DFT results

- hydroxylated (101) face of α-cristobalite SiO₂ with 4.9 OH nm⁻² present as single silanols, band of the O-H stretch of weakly hydrogen-bonded OH bonded to Si (one mode per cell) at the reacting site before the step O-SiH2I* + H2O → O-SiH2(OH)* + HI (earlier: SiH2I2 binds at O-H and loses I as HI), 1.6 nm² cell: r2SCAN+rVV10 (remark: not checked against measurements) infrared intensity (per cell, field normal to the surface) 130 km/mol